When GaEt3 adsorbed on bare TiN(111), ending in Ti (adsorbed as the whole molecule, 1.08 per square nanometre) is calculated with rev-vdW-DF2 (remark: at best metastable, as a reacted form is lower in r2SCAN+rVV10), the shortest interfacial Ga-Ti bond, adsorbate Ga to substrate Ti is 2.68 Å.